At the GGA-PBEsol level, fluorite cadmium(II) fluoride [Fm-3m] shows a crystal density of 6.358 g/cm³, an avg. NN distance r_NN of 2.337 Å, a lattice parameter a of 5.396 Å and a mean Cd-site bond distance (CN = 8) of 2.337 Å. Experimentally, it has a density of 6.33 g/cm³ (298 K) and a = 5.39 Å (cF12).
According to GGA-PBE, galena (lead sulphide) [Fm-3m] (+0.5% biaxial strain in the (001) plane) has a crystal density of 7.263 g/cm³, an avg. NN distance r_NN of 3.000 Å, a shortest bond length from S to its first coordination sphere of 3.000 Å, a distance from S to its farthest first-shell neighbor of 3.019 Å and a lattice strain perpendicular to the (001) planes of -0.132 %. Measurements on unstrained PbS (galena, Fm-3m) find a density of 7.4 g/cm³.
According to GGA-PBEsol, zinc-blende indium bismuthide (+2% biaxial strain in the (110) plane) has a crystal density of 6.996 g/cm³, an avg. NN distance r_NN of 2.916 Å, a shortest bond length from Bi to its first coordination sphere of 2.916 Å, a distance from Bi to its farthest first-shell neighbor of 2.932 Å and a lattice strain perpendicular to the (110) planes of -1.839 %.
At the GGA-PBEsol level, LiMn [Pm-3m] (remark: not the ground state) shows a crystal density of 3.711 g/cm³, an avg. NN distance r_NN of 2.620 Å, a lattice parameter a of 3.025 Å and a mean Li-site bond distance (CN = 8) of 2.620 Å.
According to GGA-PBEsol, PdNi [P4/nmm] has a crystal density of 10.91 g/cm³, an avg. NN distance r_NN of 2.494 Å, a lattice parameter a of 2.663 Å, a cell length c of 7.088 Å and a mean Pd-site bond distance (CN = 12) of 2.678 Å.
According to GGA-PBE, tetragonal rutile vanadium dioxide has a crystal density of 4.612 g/cm³, an avg. NN distance r_NN of 1.923 Å, a lattice parameter a of 4.586 Å, a cell length c of 2.840 Å and a mean V-site bond distance (CN = 6) of 1.931 Å. In experiments on it, the density is 4.65 g/cm³ (C4 (rutile type)) and a = 4.54 Å (rutile, X-ray diffraction).
According to GGA-PBEsol, Mg4As2S [P3m1] (P3m1 order with 25% unlike pairs) has a crystal density of 2.503 g/cm³, an avg. NN distance r_NN of 2.501 Å, a lattice parameter a of 4.413 Å and a cell length c of 21.95 Å.
According to GGA-PBE, Pb2ZrBa3O9 [P4/mmm] has a crystal density of 7.378 g/cm³, an avg. NN distance r_NN of 2.314 Å, a lattice parameter a of 4.305 Å, a cell length c of 12.89 Å and a mean Pb-site bond distance (CN = 5) of 2.159 Å.
At the GGA-PBEsol level, PbHfO3 [P4mm] shows a crystal density of 10.28 g/cm³, an avg. NN distance r_NN of 2.134 Å, a lattice parameter a of 4.097 Å and a mean Hf-site bond distance (CN = 5) of 2.048 Å.
At the GGA-PBEsol level, GeSi6C7 [R3m] shows a crystal density of 3.651 g/cm³, an avg. NN distance r_NN of 1.891 Å, a lattice parameter a of 3.102 Å, a cell length c of 53.26 Å and a mean Ge-site bond distance (CN = 4) of 1.941 Å.
At the PBE+D3(BJ) level, InTeCl (indium telluride chloride) [P63mc] shows a crystal density of 5.035 g/cm³, an avg. NN distance r_NN of 2.849 Å, a lattice parameter a of 4.154 Å, a cell length c of 12.26 Å and a mean In-site bond distance (CN = 6) of 2.861 Å.
At the GGA-PBE level, SnAl2PbO6 [P-3m1] shows a crystal density of 6.307 g/cm³, an avg. NN distance r_NN of 1.950 Å, a lattice parameter a of 3.478 Å, a cell length c of 11.96 Å and a mean Sn-site bond distance (CN = 8) of 2.224 Å.
According to GGA-PBEsol, HgMgSeTe [R3m] has a crystal density of 5.878 g/cm³, an avg. NN distance r_NN of 2.677 Å, a lattice parameter a of 4.436 Å, a cell length c of 21.45 Å and a mean Mg-site bond distance (CN = 4) of 2.676 Å.
At the GGA-PBE level, PbSbO3 [Pm-3m] shows a crystal density of 8.271 g/cm³, an avg. NN distance r_NN of 2.290 Å, a lattice parameter a of 4.230 Å and a mean Pb-site bond distance (CN = 12) of 2.991 Å.
According to GGA-PBEsol, KInSn [F-43m] has a crystal density of 4.651 g/cm³, an avg. NN distance r_NN of 3.162 Å, a lattice parameter a of 7.302 Å and a mean K-site bond distance (CN = 4) of 3.162 Å.
At the GGA-PBEsol level, CrP [F-43m] shows a crystal density of 3.868 g/cm³, an avg. NN distance r_NN of 2.262 Å, a lattice parameter a of 5.223 Å and a minimum pair distance r_min around Cr sites of 2.262 Å. When CrP (Pnma) is measured, the density is 5.484 g/cm³ (X-ray).
At the GGA-PBEsol level, PdCo4Pt5 [P4/m] shows a crystal density of 16.21 g/cm³, an avg. NN distance r_NN of 2.550 Å, a lattice parameter a of 7.091 Å, a cell length c of 2.684 Å and an average distance from the Pt site to its first coordination shell of 2.778 Å.
According to GGA-PBE, Sn4CdSTe4 [R3m] has a crystal density of 6.185 g/cm³, an avg. NN distance r_NN of 3.077 Å, a lattice parameter a of 4.425 Å, a cell length c of 53.67 Å and a mean Cd-site bond distance (CN = 6) of 2.995 Å.
According to GGA-PBEsol, InRbH4 [I-4m2] has a crystal density of 3.139 g/cm³ and a cell length c of 4.333 Å.
According to GGA-PBEsol, Nb2PbBaO6 [P4/mmm] has a crystal density of 7.805 g/cm³, an avg. NN distance r_NN of 2.194 Å, a lattice parameter a of 4.052 Å, a cell length c of 8.117 Å and a mean Nb-site bond distance (CN = 6) of 2.027 Å.
At the GGA-PBEsol level, CsCl-type thallous iodide [Pm-3m] shows a crystal density of 7.779 g/cm³, an avg. NN distance r_NN of 3.581 Å, a lattice parameter a of 4.135 Å and a mean I-site bond distance (CN = 8) of 3.581 Å. When TlI (Pm-3m) is measured, the density is 7.45 g/cm³ (red cubic) and a = 4.18 Å (CsCl type).
At the GGA-PBEsol level, PbZrO3 (lead zirconium oxide) [P4mm] (remark: doubtful) shows a crystal density of 7.977 g/cm³ and a cell length c of 4.254 Å. Experimentally, PbZrO3 (Pbam) has a density of 8.3 g/cm³.
At the r²SCAN level, RhCa2O4 [Cmce] shows a crystal density of 4.712 g/cm³, an avg. NN distance r_NN of 2.071 Å, a lattice parameter a of 12.47 Å, a b-axis length of 5.284 Å, a cell length c of 5.286 Å and a mean Rh-site bond distance (CN = 6) of 1.978 Å.
At the GGA-PBE level, ordered Hf0.25Zr0.75O2 [Immm] shows a crystal density of 6.182 g/cm³, an avg. NN distance r_NN of 2.106 Å, a lattice parameter a of 6.511 Å, a b-axis length of 6.915 Å, a cell length c of 6.922 Å and a mean Zr-site bond distance (CN = 6) of 2.116 Å.